According to r²SCAN, a Ga atom (bonded to 4 O; 1.63 Å from the defect) at an O vacancy (charge +2; the missing O was bonded to 3 Ga; nearest metals Ga at 1.6 Å, Ga at 2.5 Å, Ga at 2.7 Å, Ga at 3.2 Å and Ga at 3.3 Å) in Ga₂O₃ (amorphous) (remark: such values missed their lab check; a learned potential made the glass) has a C_Q(⁷¹Ga) of 21.7 MHz and a ηQ of 0.58.

According to ωB97X-D3(BJ), the transition state of the gas-phase protolysis MoH2(EtCp)2 + HI → MoH2(EtCp)I + EtCpH (singlet path; EtCpH: 1-ethylcyclopentadiene) has an unsigned imaginary frequency νi of 259 cm^-1 and a total Hirshfeld charge of the reactant 1 fragment of -0.12 e.

According to r2SCAN+rVV10//rev-vdW-DF2, CH₃ adsorbed on Si-terminated NbSi₂(10-12) precovered with 16.3 F per nm² (1.53 nm² cell) (remark: the same calculation in rev-vdW-DF2 missed its lab check on clean surfaces; the surface itself rearranges; the layer rearranges into a higher form than its reference, and a lower one may exist; the layer has a lower arrangement that the search missed; may include a further rebuilding of the surface) has an Ead (negative = bound) of -2.22 eV and a change in adsorption energy relative to the clean surface (positive = weaker binding) of 0.30 eV.

At the r2SCAN molecular dynamics level, the recoil ejection of O from the surface of bare monoclinic ZrO₂(-111) slab (kick 25° from the outward normal at a random open azimuth to the O atom, which has 2 O-Zr bonds to the surface and is outermost, 1.33 nm² cell at 0 K) (remark: not checked against measurements) shows an estimated kinetic energy remaining in the outward motion of O once free of the surface, given a recoil of 13.18 eV of 0.15 eV, an estimated kinetic energy remaining in the outward motion of O once free of the surface, given a recoil of 13.91 eV of 0.73 eV and an estimated kinetic energy remaining in the outward motion of O once free of the surface, given a recoil of 14.89 eV of 1.55 eV.

At the optB88-vdW on rev-vdW-DF2 geometries level, an ordered monolayer of the thiol C6H6S (R-SH → RS* + ½ H2, R = phenyl) on bare Pd(111) (4.36 molecules per nm², 2 per cell) (remark: this kind of calculation missed its lab check; r2SCAN+rVV10's magnetism here may be an artefact; such changes were mostly too negative; noisy by about 0.05 eV) shows a WF shift vs. uncoated substrate of -1.81 eV.

According to r2SCAN+rVV10, the etch step (*N)2(*NH)Si(NH2) + HCl(g) → (*N)2(*NH)SiCl + NH3(g) (HCl replacing NH2) on NH₂/NH-terminated β-Si₃N₄(0001) (6.0 and 6.0 nm⁻², respectively) (1.50 nm² cell) (remark: this method missed its lab check on barriers; a higher saddle may lie on the way; the saddle covers only a later part of the step; the saddle covers only part of the step) has a reverse activation energy from the adsorbed products of 1.50 eV.

According to G0W0@ωB97X-D3(BJ)//ωB97X-D3(BJ), gaseous Cu(thd) (name: (2,2,6,6-tetramethyl-3,5-heptanedionato)copper) (remark: not checked against measurements) has an ionization energy of occupied level 25, counted from the highest, degenerate levels grouped of 20.6 eV, an ionization energy of occupied level 26, counted from the highest, degenerate levels grouped of 22.2 eV, an ionization energy of occupied level 27, counted from the highest, degenerate levels grouped of 23.3 eV, an ionization energy of occupied level 28, counted from the highest, degenerate levels grouped of 25.6 eV and an ionization energy of occupied level 29, counted from the highest, degenerate levels grouped of 31.1 eV.

At the r2SCAN on HSE06 geometries level, a N–Si defect pair (N_O–Si_Y) in cubic Y₂O₃ (charge -1, spin 1/2, on the Y site with 6 O at a mean 2.28 Å, about C1 symmetry, nucleus: N with 1 Si at 1.74 Å and 3 Y at 2.41 to 2.47 Å, part of the defect, 4.38 Å from the atom with the most spin) (remark: this charge is never the stable one) shows a ¹⁴N NQCC of 1.29 MHz and a net unpaired spin inside the atomic Voronoi polyhedron of 0.002 electrons.

At the level of a mean-field microkinetic model on r2SCAN+rVV10//rev-vdW-DF2 (worse than guessing on published processes), thermal ALD of Al3Ti on Al-terminated Al3Ti(110) from Ti(N(CH3)2)2Cl2, then AlH(CH3)2 (doses: 10 Pa for 2 s then 100 Pa for 10 s, with 5 s purges) (remark: this model missed its lab check; growth from the precursor alone may be false; the model has no sink for the precursor's carbon, so any that stays limits growth; saturation is unsure, as dense layers rebuild the surface; the cycles deposit an excess of the co-reactant's metal, with solid AlN favoured; the co-reactant alone keeps depositing its own metal; the precursor alone deposits more if its residues can form a compound) shows a net GPC (Ti, 400 °C) of 0.0094 atoms/nm².

According to harmonic transition-state theory on RPBE//rev-vdW-DF2, the reaction Ta(CH3)3(NH2)Cl2* → Ta(CH3)2(NH2)Cl2* + CH3* on N-terminated ε-TaN(10-11) (remark: a bond is so stretched that an adsorbate may be little more than its pieces; no saddle was found on the path; further bonds break past the saddle) has a common logarithm of the rate constant of the back reaction in s⁻¹ per site, at 300 °C and unit coverages of -4.5.

At the r²SCAN level, an extra H atom in amorphous Ta50C25N25 (in one cell, at the most stable site, with nearby atoms Ta 1.91, Ta 2.01, Ta 2.02 Å away) (remark: a learned potential made the glass) shows a ν_min of the three H modes (host fixed) of 901 cm^-1, a median of the three hydrogen vibration frequencies in the frozen-host approximation of 1156 cm^-1 and a highest of the three local vibrational mode (LVM) frequencies of H in the frozen host of 1471 cm^-1.

According to harmonic transition-state theory on RPBE//rev-vdW-DF2, the reaction Rh(cyclo[CCHCHCHCH])* → Rh* + cyclo[CCHCHCHCH]* on Si-terminated MnP-type RhSi(011) (axes b < a < c) precovered with 15.2 Si per nm² (1.58 nm² cell) (remark: the saddle has no imaginary mode on a rigid slab; the surface itself rearranges) has a common logarithm of the rate constant of the back reaction in s⁻¹ per site, at 300 °C and unit coverages of 4.1.

At the GGA-PBEsol level, the band of the rock of CH3 bonded to N (the 2nd highest in wavenumber of 3 such; 3 modes per cell) at the reacting site after the step O-H* + Hf(NMe2)4 → O-Hf(NMe2)3* + HNMe2 on AlN(10-10) with OH and H coadsorbed one per site on all first-layer Al and N atoms respectively (0.9 nm² cell) (remark: the product may have lower forms) shows an intensity-weighted band centre (harmonic) of 1101 cm^-1.

According to r2SCAN + T-matrix and Boltzmann transport, the Fe interstitial (Feᵢ) in corundum (Al₂O₃) (neutral, 2 unpaired electrons, 1e20 defects/cm³, 300 K, relaxation-time approximation) (remark: this method missed its lab check; leaves out scattering by the defect's spin or reorientation; may not be converged in the phonon mesh) has a phonon frequency at 50% cumulative lattice thermal conductivity of 4.7 THz and a phonon MFP at 50% thermal conductivity accumulation of 34 nm.

At the r2SCAN ΔSCF level, a Zn atom (neighbours O at 1.92, 1.93, 1.99 and 2.10 Å; nearest metal Zn at 2.98 Å) in non-crystalline In-Zn oxide of metal composition In:Zn = 1:1 (defect-free, quenched sample 5) (remark: not checked against measurements; a learned potential made the glass) shows a Zn 2p chemical shift in binding energy, referenced to the average of all Zn sites in the defect-free film of -0.23 eV.

At the RPBE//r2SCAN+rVV10 level, the reaction O-Sb(OEt)2* + H2S → O-Sb(OEt)(SH)* + EtOH (co-reactant's ligand exchange; following O-H* + Sb(OEt)3 → O-Sb(OEt)2* + EtOH; the grafted Sb is bonded to one O of the surface) on α-cristobalite SiO2(101) with 4.9 single silanols per nm² (1.63 nm² cell) (remark: not checked against measurements) shows a precursor-state adsorption energy before reaction (negative = bound) of 0.02 eV, an energy of reaction between isolated reactants and isolated products of -0.29 eV, an energy of the adsorbed products relative to the separated reactants, before desorption of 0.38 eV and an E_des of the gaseous product of -0.66 eV.

According to ωB97M-V/C-PCM//B3LYP-D4, the NH₃-assisted H₂O₂ oxidation of the Si-Si bond of the Si model cluster SiH(SiH₃)F-SiH₃ in aqueous solution (3 further explicit waters, etchant at 1 mol/L, its parts already together, multistep oxidation) (remark: this method missed its lab check; no saddle was found, so a constrained structure stands in for it) has a G_rel of the Si–O bond-forming, H-transfer transition state TS1 (25 °C, zero at separated reactants) of 38.0 kJ/mol.

At the HSE06 on r2SCAN geometries level, a Zn atom (bonded to 4 O at 1.97 to 2.01 Å) in amorphous oxide with a metal composition of In:Ga:Zn = 3:2:1 (defect-free, quenched sample 7) (remark: such values missed their lab check; a learned potential made the glass; the sign means little, as η is near 1) shows a ⁶⁷Zn quadrupolar coupling constant C_Q of 16.5 MHz.

According to RPBE, a 2-atom Mg cluster on the bare RuO₂(110) surface (lowest form found, unreacted with the surface) (remark: the same calculation in r2SCAN+rVV10 missed its lab check; the slab's magnetism may be an artefact) has an Eb = [n E_adatom/slab − E_cluster/slab − (n − 1) E_slab]/n of 0.05 eV, a detachment energy of one atom to an isolated adatom of 0.10 eV, a formation energy per atom with respect to bulk metal of -1.23 eV and an Eb = (E_slab + n E_atom − E_cluster/slab)/n of 2.57 eV.

At the r²SCAN level, a Zn atom (bonded to 4 O; 3.74 Å from the defect) at an O vacancy (charge 0; the missing O was bonded to 1 Ga and 3 Zn; nearest metals Zn at 1.5 Å, Zn at 1.6 Å, Zn at 1.9 Å, Ga at 1.9 Å and Zn at 3.7 Å) in non-crystalline Ga-Zn oxide of metal composition Ga:Zn = 1:1 (remark: such values missed their lab check; a learned potential made the glass) shows a ⁶⁷Zn quadrupolar coupling constant C_Q of 31.5 MHz and a ηQ of 0.39.

According to r2SCAN+rVV10, a Fe adatom on Mo(211) (remark: the slab's magnetism may be an artefact) has an exchange-reaction energy with a surface atom of 0.728 eV.

According to LAK on r2SCAN geometries, an O atom (bonded to 1 Ga and 3 Zn; 3.25 Å from the defect) at interstitial H (charge -1; as H on metal; nearest metals Zn at 1.7 Å, Zn at 1.7 Å, Zn at 3.1 Å, Zn at 3.1 Å and Zn at 3.3 Å) in amorphous oxide with a metal composition of In:Ga:Zn = 1:3:6 (remark: such values missed their lab check; a learned potential made the glass; usually not the lowest form at this charge) has a C_Q (e²qQ/h) of ¹⁷O of 3.06 MHz.

According to HSE06 on r2SCAN geometries, substitutional Fe on the Si site at the C core of the basal 30° Shockley partial dislocation in SiC (P6₃mc) (4H polytype, Burgers vector 1/3⟨1-100⟩, line along ⟨11-20⟩, glide plane (0001), core structure: glide set, with its core atoms paired along the line, one defect per 12.3 Å of line) (remark: not checked against measurements) has a charge transition level ε(-1/-2) in the bulk, relative to the VBM of 2.86 eV.

At the RPBE level, a single Rh adatom at an A step (with a square microfacet) of Hf(0001) (remark: the same calculation in r2SCAN+rVV10 missed its lab check on barriers; the slab's magnetism may be an artefact) shows an energy barrier for adatom hops across the upper terrace of 0.366 eV, a barrier to adatom hopping along the ascending step edge, on the lower terrace side of 0.715 eV, a step-edge crossing barrier for a downward hop, referenced to the adatom at the upper edge of 1.032 eV, an Ehrlich-Schwoebel (ES) barrier, hopping mechanism, as descent saddle minus terrace saddle of 0.625 eV, an activation energy for step descent via the exchange mechanism, starting at the upper edge of 0.928 eV and a step-edge (Ehrlich–Schwoebel) barrier for interlayer exchange, descent saddle minus terrace saddle of 0.521 eV.

According to r2SCAN+rVV10, a 6-atom Rh cluster on hydroxylated monoclinic HfO₂(-111), with 2.3 terminal OH and 2.3 bridging OH per nm² (lowest flat-lying form) has a minimum Rh–Rh distance within the cluster of 2.40 angstrom, a d_min(O_surf) of 2.13 angstrom, a Q_Bader of the cluster of 0.23 e, a cluster net spin magnetic moment from Hirshfeld analysis of 3.8 Bohr magnetons and an E_adh (vs. isolated cluster at its as-adsorbed geometry, positive if bound) of 6.22 eV.

According to r²SCAN, Al (Fm-3m) (under a constant hydrostatic pressure of 8 GPa, in tension along [111], other stresses relaxed, stress and strain counted from the hydrostatic state) (remark: past the first instability in r2SCAN) has a transverse strain along [1-10] at 17.5% tensile strain of -2.8 %.

At the r2SCAN+rVV10 on r2SCAN geometries level, an extra Rh atom in amorphous ZrO2 (mean over cells' lowest sites) (remark: not checked against measurements; a learned potential made the glass) shows a (+3/+2) defect level above the top of the valence band of 1.79 eV, a (+2/+1) defect level above the top of the valence band of 2.00 eV and a (+1/-1) defect level above the top of the valence band of 2.85 eV.

At the optB88-vdW//rev-vdW-DF2 level, the reaction Zr(N(CH3)2)2* → Zr(N(CH3)2)* + N(CH3)2* on Al-terminated D023-ZrAl3(110) (remark: this method puts whole depositions too far uphill) shows a ΔEr (each adsorbed species calculated separately) of 0.00 eV.

According to r2SCAN+rVV10, a single Au adatom on Os(0001) has a shortest adatom–Os bond length at the saddle point of the hop with the lowest activation energy of 2.62 angstrom, a height above the topmost atom of the clean surface at the saddle point of the lowest-barrier hop of 2.21 angstrom, a Bader charge at the transition state for the most favourable hop of -0.19 e and an unsigned Hirshfeld spin moment of the adatom in the transition state for the easiest hop of 0.00 Bohr magnetons.

According to r2SCAN+rVV10, a gallium dangling bond back-bonded to three nitrogen atoms near the interface of SiO₂ on polar GaN faces (0.7 Å into the GaN from interface 1, the Ga face, (0001), of GaN against SiO2, total charge 0, reaction: among the atoms of Ga-H + HF, a step that breaks Ga-H and F-H and forms Ga-F, Ga-H and H-H) (remark: one path at one site in one model; a more direct path may be much lower; an end point may not be fully relaxed; the path dips below its end; not checked against measurements) has an energy of the transition state relative to the final state of 0.10 eV.

At the r2SCAN+rVV10 on rev-vdW-DF2 geometries level, an ordered monolayer of the carboxylic acid C9H18O2 (R-COOH → RCOO* + H*, R = octyl, H* on a surface anion) on uncovered (110) surface of TiO₂ with the rutile structure (2.61 molecules per nm², 1 per cell) (remark: this kind of calculation missed its lab check; sensitive to the slab's thickness; such changes were mostly too negative) shows a ΔΦ (vacuum level shift, no band bending) of -1.45 eV.

At the LAK on r2SCAN geometries level, a Zn atom (neighbours O at 1.92, 1.96, 1.99 and 2.10 Å; nearest metal Zn at 2.77 Å; 4.54 Å from the defect) at an O vacancy with one H 3.4 Å away (charge 0; as H on metal; the missing O was bonded to 1 Ga and 3 Zn; the metals nearest to the vacant site are Ga at 1.6 Å, Zn at 1.9 Å, Zn at 2.4 Å, Zn at 2.5 Å and Zn at 3.3 Å) in non-crystalline Ga-Zn oxide of metal composition Ga:Zn = 1:5 (remark: not checked against measurements; a learned potential made the glass; the structure isn't a minimum in HSE06; the isotropic part lacks core polarization; this form is never the stable one in HSE06) shows a ⁶⁷Zn isotropic hf coupling of 8.6 MHz, a ⁶⁷Zn hyperfine principal value (smallest in magnitude) of 7.5 MHz, a principal value of A(⁶⁷Zn) with the second-largest magnitude of 7.8 MHz and a principal value of A(⁶⁷Zn) with the largest magnitude of 10.4 MHz.